amorphous HfO$_{2}$ with 6.7×10¹⁴ OH/cm², reaction O-H* + Hf(OtBu)4 → O-Hf(OtBu)3* + tBuOH (Hf(OtBu)4 = tetrakis(tert-butoxo)hafnium), 2.39 nm² supercell, gas pressure 10 Pa | transition-state theory on r2SCAN+rVV10 (remark: this method missed its lab check on sticking probabilities; one patch of a glass that a learned potential made) | k$_{B}$ T² d ln k/dT for the reaction from the adsorbed state at 250 °C 0.32 eV | base-10 logarithm of the Arrhenius A factor for reaction from the adsorbed precursor state in s⁻¹ at 250 °C 13.3 | log10(k/s⁻¹) from the adsorbed state at 250 °C 10.3 | log10 of the probability of reaction per gas-surface collision at 250 °C 0.0
clean TiN (100) facet, reaction [C4H7O]* + RuCp2 → C5H5* + [C4H7O]Ru(C5H5)* (RuCp2 = bis(cyclopentadienyl)ruthenium) at a full inhibitor layer of butanal (bound by butanal → C4H7O* + ½ H2; 5.6 per nm²), less one molecule per cell,, 1.78 nm² supercell, gas pressure 10 Pa | transition-state theory on rev-vdW-DF2//r2SCAN+rVV10 (remark: not checked against measurements; from a constrained structure, not a true saddle; the constraint may raise the top; with estimated vibrations) | k$_{B}$ T² d ln k/dT for the reaction from the adsorbed state at 250 °C 3.55 eV | log10(k/s⁻¹) from the adsorbed state at 250 °C -21.4 | log10 of the backward rate constant (s⁻¹) at 250 °C -0.9 | log10 of the forward rate per site in s⁻¹ at 250 °C, ignoring the reverse reaction -30.0
amorphous Si$_{3}$N$_{4}$ surface with 4.3 NH$_{2}$ nm⁻² and 4.3 NH nm⁻², reaction NH2* + Si(OH)(OtBu)3 → C12H27O4Si* + NH3 (Si(OH)(OtBu)3 = tris(tert-butoxy)(hydroxy)silane), 1.16 nm² supercell, gas pressure 10 Pa | transition-state theory on r2SCAN+rVV10 (remark: this method missed its lab check on sticking probabilities; a lower path may exist; crowded by its periodic images; its edge-sharing tetrahedra may be unusually reactive; one patch of a glass that a learned potential made; the slab has a lower form; with estimated vibrations) | k$_{B}$ T² d ln k/dT for the reaction from the adsorbed state at 250 °C 1.20 eV | base-10 logarithm of the Arrhenius A factor for reaction from the adsorbed precursor state in s⁻¹ at 250 °C 11.1 | log10(k/s⁻¹) from the adsorbed state at 250 °C -0.5 | log10 of the backward rate constant (s⁻¹) at 250 °C 0.6 | log10 of the probability of reaction per gas-surface collision at 250 °C -7.1
amorphous SiO$_{2}$ with 4.1×10¹⁴ OH/cm², reaction O-H* + AlMe3 → O-AlMe2* + CH4 (AlMe3 = trimethylaluminium) at a full inhibitor layer of (dimethylamino)trimethylsilane (bound by SiMe3(NMe2) + H* → SiC3H9* + C2H7N; 2.8 per nm²), less one molecule per cell,, 1.45 nm² supercell, gas pressure 10 Pa | transition-state theory on r2SCAN+rVV10 (remark: not checked against measurements; one patch of a glass that a learned potential made; the slab has a lower form; with estimated vibrations) | k$_{B}$ T² d ln k/dT for the reaction from the adsorbed state at 250 °C 0.62 eV | base-10 logarithm of the Arrhenius A factor for reaction from the adsorbed precursor state in s⁻¹ at 250 °C 13.1 | log10(k/s⁻¹) from the adsorbed state at 250 °C 7.1 | log10 of the backward rate constant (s⁻¹) at 250 °C -11.8 | Arrhenius activation energy for product desorption into the gas phase at 250 °C 0.09 eV | log10 of the pre-exponential factor for product desorption in s⁻¹ at 250 °C 12.9
clean (110) surface of tungsten, reaction Mo(CO)6 → Mo(CO)5* + CO* at a full inhibitor layer of 2,2,6,6-tetramethyl-3,5-heptanedione (enol) (bound by Hthd → C11H19O2* + ½ H2; 1.3 per nm²), 1.48 nm² supercell, gas pressure 10 Pa | transition-state theory on r2SCAN+rVV10 (remark: not checked against measurements; from a constrained structure, not a true saddle; its electronic state is in doubt; the rate leaves out the wait in a deeper state, so may be far too fast; the top may be a constrained point on the way into the layer; with estimated vibrations) | k$_{B}$ T² d ln k/dT for the reaction from the adsorbed state at 250 °C 0.99 eV | base-10 logarithm of the Arrhenius A factor for reaction from the adsorbed precursor state in s⁻¹ at 250 °C 10.4 | log10(k/s⁻¹) from the adsorbed state at 250 °C 0.9
amorphous Ta$_{2}$O$_{5}$ with 4.7×10¹⁴ OH/cm², reaction O-H* + MoO2Cl2 → O-MoO2Cl* + HCl at a full inhibitor layer of acetic acid (bound by AcOH + OH* → C2H3O2* + H2O; 3.9 per nm²), less one molecule per cell,, 1.27 nm² supercell, gas pressure 10 Pa | transition-state theory on r2SCAN+rVV10 (remark: not checked against measurements; from a constrained structure, not a true saddle; one patch of a glass that a learned potential made; the slab has a lower form; with estimated vibrations) | k$_{B}$ T² d ln k/dT for the reaction from the adsorbed state at 400 °C 1.29 eV | base-10 logarithm of the Arrhenius A factor for reaction from the adsorbed precursor state in s⁻¹ at 400 °C 13.2 | log10(k/s⁻¹) from the adsorbed state at 400 °C 3.5 | log10 of the probability of reaction per gas-surface collision at 400 °C -1.8
clean (0001) surface of ruthenium, reaction RuCp2 → C10H9Ru* + H* (by C-H scission; RuCp2 = bis(cyclopentadienyl)ruthenium) at a full inhibitor layer of pyridine (bound by pyridine → pyridine*; 2.5 per nm²), less one molecule per cell,, 1.57 nm² supercell, gas pressure 10 Pa | transition-state theory on r2SCAN+rVV10 (remark: not checked against measurements; from a constrained structure, not a true saddle; with estimated vibrations) | k$_{B}$ T² d ln k/dT for the reaction from the adsorbed state at 250 °C 0.14 eV | base-10 logarithm of the Arrhenius A factor for reaction from the adsorbed precursor state in s⁻¹ at 250 °C 13.1 | log10(k/s⁻¹) from the adsorbed state at 250 °C 11.7 | log10 of the backward rate constant (s⁻¹) at 250 °C 7.4 | log10 of the probability of reaction per gas-surface collision at 250 °C 0.0
clean (111) surface of copper, reaction Hf(MeCp)2Me(OMe) → Hf(MeCp)2(OMe)* + Me* (Hf(MeCp)2Me(OMe) = methoxo(methyl)bis(methylcyclopentadienyl)hafnium) at a full inhibitor layer of acetylacetone (enol) (bound by Hacac → C5H7O2* + ½ H2; 2.7 per nm²), less one molecule per cell,, 1.48 nm² supercell, gas pressure 10 Pa | transition-state theory on r2SCAN+rVV10 (remark: not checked against measurements; a lower path may exist; from a constrained structure, not a true saddle; the inhibitors move aside, over an unknown barrier; with estimated vibrations) | k$_{B}$ T² d ln k/dT for the reaction from the adsorbed state at 250 °C 1.30 eV | base-10 logarithm of the Arrhenius A factor for reaction from the adsorbed precursor state in s⁻¹ at 250 °C 11.6 | log10(k/s⁻¹) from the adsorbed state at 250 °C -0.9 | log10 of the backward rate constant (s⁻¹) at 250 °C 4.7 | log10 of the forward rate per site in s⁻¹ at 250 °C, ignoring the reverse reaction -5.1
bare Mo(110), reaction HfCl4 → HfCl3* + Cl* at a full inhibitor layer of aniline (bound by aniline → C6H6N* + ½ H2; 2.6 per nm²), less one molecule per cell,, 1.54 nm² cell, gas at 10 Pa | transition-state theory on rev-vdW-DF2//r2SCAN+rVV10 (remark: not checked against measurements; with estimated vibrations) | k$_{B}$ T² d ln k/dT for the reaction from the adsorbed state at 250 °C 0.28 eV | log10(k/s⁻¹) from the adsorbed state at 250 °C 10.4 | log10 of the backward rate constant (s⁻¹) at 250 °C 10.0 | log10 of the forward rate per site in s⁻¹ at 250 °C, ignoring the reverse reaction 4.1
amorphous Al2O3 with 7.2 OH per nm², reaction O-H* + MoO2Cl2 → O-MoO2Cl* + HCl at a full inhibitor layer of CF3COOH (bound by CF3COOH + OH* → C2O2F3* + H2O; 3.6 per nm²), less one molecule per cell,, 1.11 nm² cell, gas at 10 Pa | transition-state theory on optB88-vdW//r2SCAN+rVV10 (remark: not checked against measurements; one patch of a glass that a learned potential made; the slab has a lower form; with estimated vibrations) | k$_{B}$ T² d ln k/dT for the reaction from the adsorbed state at 400 °C 0.89 eV | log10(k/s⁻¹) from the adsorbed state at 400 °C 6.6 | log10 of the backward rate constant (s⁻¹) at 400 °C 10.0 | log10 k in s⁻¹ for the product desorption step at 400 °C 13.1 | log10 of the probability of reaction per gas-surface collision at 400 °C -3.3